We ran DFT (r2SCAN) on ordered BaMg0.5Cd0.5ZnSe3 (space group #12) ((010)-plane biaxial strain: +1.6%, cell clamped out of plane) (remark: without LO-TO splitting) and found that its highest phonon wavenumber at q = 0 (without LO–TO splitting) is 235 cm⁻¹.

We ran DFT-PBEsol on CsHO (space group #36) and found that its static k value is 13.

We ran r2SCAN+D3(BJ) on ordered PtS1.5Te0.5 (space group #156) (biaxially strained by +1.5% in the (0001) plane) and found that its strain perpendicular to the (0001) plane is -3.412 %.

When MgLiSb (space group #186) is calculated with DFT (r2SCAN) (remark: doubtful), the m_e* is 0.42 m_e.

We ran PBEsol+DMFT on NiPtZr2Ge2 (space group #115) and found that its max. long-lived d moment (PM state) is 0.000 Bohr magnetons and its largest instantaneous d-shell moment m_inst is 1.021 Bohr magnetons.

We ran rVV10 on PtTi2S3Se3 (space group #156) and found that its bulk elastic modulus is 41 GPa.

When AlB2P2Sb (space group #156) is calculated with hybrid DFT (HSE06), the E_form is -0.1 eV/atom.

We ran PET-OMAD-S (machine-learned potential) on Zn4Hg3S7 (space group #119) and found that its stiffness matrix element C44 is 35.29 GPa, its isotropic Poisson ratio (VRH) is 0.339, its longitudinal sound speed in the polycrystalline material is 4.121 km/s, its isotropic aggregate V_S is 2.032 km/s and its Debye temperature Θ_D from the average sound velocity is 243.8 K.

We ran DFT-PBEsol on ordered In0.75Al0.25P0.5Sb0.5 (space group #156) (lattice parameters set to Ga3AlP2Sb2 values) and found that its lowest optical phonon frequency at Γ (imaginary shown as negative) is -32.29 cm⁻¹.

We ran DFT-PBEsol on InRuBa2O6 (space group #225) ((111)-plane biaxial strain: +1.5%, cell clamped out of plane) (remark: not the ground state) and found that its largest single-site spin moment (m_max) is 1.631 Bohr magnetons, its strain energy is 6.574 meV/atom and its average in-plane stress (tensile positive) is 4.960 GPa.

When GeSi2 (space group #164) (biaxially strained by +3% in the (0001) plane) is calculated with DFT-PBEsol, the lowest optical phonon frequency at Γ (imaginary shown as negative) is 69.46 cm⁻¹, the average κ_L at 300 K is 57.16 W m-1 K-1, the in-plane (⊥ c) lattice thermal conductivity at 300 K is 63.21 W m-1 K-1 and the isotopically pure lattice thermal conductivity κ_pure at 300 K, averaged over x, y and z is 64.31 W m-1 K-1.

When ZnCu2V (space group #123) is calculated with MACE-MPA-0 (machine-learned potential), the lowest optical phonon frequency at Γ (imaginary shown as negative) is 110.5 cm⁻¹.